1. Ru(CH<sub>2</sub>CHCHCH<sub>2</sub>)(ads) → Ru(CH<sub>2</sub>CHCHCH)(ads) + H(ads) on the Ru(10-15) surface: harmonic transition-state theory on r2SCAN+rVV10//rev-vdW-DF2 (remark: the same calculation in rev-vdW-DF2 missed its lab check on barriers) log₁₀ of the forward rate constant k<sub>f</sub> (s⁻¹) at 200 °C 7.9, log₁₀ of the forward rate constant k<sub>f</sub> (s⁻¹) at 300 °C 8.7, log₁₀ of the forward rate constant k<sub>f</sub> (s⁻¹) at 400 °C 9.3, log₁₀(k_−1/s⁻¹), reverse step, per site with θ = 1 for each reacting adsorbate, T = 300 °C 4.9
2. first intermediate in the aqueous cleavage of the Si-O bond of SiF3-OSiF3 (a cluster model of SiO2) by acid hydrolysis with H3O⁺, 3 further explicit waters, etchant at 1 mol/L, associative path; at this point: adduct: B3LYP-D4/C-PCM r(Si–O_leaving) 1.644 Å
3. single Ir atom on freestanding 1T-HfSe<sub>2</sub> monolayer with two Se vacancies at nearest sites on opposite faces: rev-vdW-DF2 on r2SCAN+rVV10 geometries (remark: the same calculation in r2SCAN+rVV10 missed its lab check; the empty opening is metastable) binding energy at the most stable site, relative to the free atom (positive = bound) 8.61 eV, transition-state energy relative to the isolated atom, for passage through the sheet -7.18 eV, ΔE at the most stable site, relative to an adatom on the defect-free sheet -3.22 eV, relative energy of the pass-through transition state (zero: adatom on pristine sheet) -1.80 eV
4. AlH3 adsorbed on Ni(111): detailed balance with unit sticking on RPBE//rev-vdW-DF2 (remark: the same calculation in rev-vdW-DF2 missed its lab check on binding energies) common logarithm of the desorption rate coefficient k<sub>des</sub> in s⁻¹ at 200 °C -1.3, common logarithm of the desorption rate coefficient k<sub>des</sub> in s⁻¹ at 300 °C 1.8, common logarithm of the desorption rate coefficient k<sub>des</sub> in s⁻¹ at 400 °C 3.9
5. single As-for-Ni substitution 1.7 Å under the mixed Ni–Si termination of NiSi(111), b < a < c setting: BEEF-vdW on rescaled rev-vdW-DF2 geometries (remark: the same calculation in rev-vdW-DF2 missed its lab check on pure metals; metastable, as the impurity lies over 1 eV lower away from the site; reference state: metastable, as a structure with a displaced host atom lies over 1 eV lower) segregation energy relative to the equivalent site 4.0 Å below the surface (negative if this site is favored) -0.64 eV
6. amorphous In-Ga-Zn-O (In:Ga:Zn = 5:1:3), Zn atom (bonded to 4 O; 3.85 Å from the defect) at interstitial H (charge -1; as H on metal; nearest metals In at 1.8 Å, In at 2.1 Å, Zn at 2.3 Å, In at 3.2 Å and In at 3.3 Å): LAK on r2SCAN geometries (remark: such values missed their lab check; a learned potential made the glass; usually not the lowest form at this charge; includes a lasting rearrangement of the glass; the sign means little, as η is near 1) ⁶⁷Zn NMR quadrupolar coupling parameter C_Q -42.2 MHz
7. the gas-phase dissociative ionization e⁻ + YCl2(SMe) → YCl2⁺ + SMe + 2 e⁻: PBE0-D3(BJ)//ωB97X-D3(BJ) (remark: not checked against measurements) 0 K thermochemical threshold energy 10.26 eV
8. bixbyite indium(III) oxide, complex formed by F replacing O and N replacing O, charge 0, atom: F with 4 In at 2.24 to 2.53 Å, 4 O at 2.68 to 2.87 Å and 1 N at 2.88 Å, part of the defect: HSE06 ΔSCF on r2SCAN geometries (remark: such values missed their lab check, which had only other elements) ΔE<sub>B</sub>(F 1s) relative to F_O (q = +1) -0.63 eV